Simulation summary

Within WC, RbCrI3 (C2/m, No. 12) (spins ferromagnetic) is found to have a net magnetization of 0.80 Bohr magnetons per atom.
Within SevenNet-l3i5 (machine-learned potential), BaRuGeO6 (P312, No. 149) is found to have a Hill shear modulus of 31.20 GPa, an isotropic Young's modulus in the Voigt–Reuss–Hill (VRH) scheme of 83.13 GPa, an elastic stiffness coefficient c11 of 170.3 GPa, an elastic stiffness coefficient c12 of 94.26 GPa, an elastic stiffness coefficient c13 of 44.38 GPa and an elastic stiffness coefficient c33 of 94.05 GPa.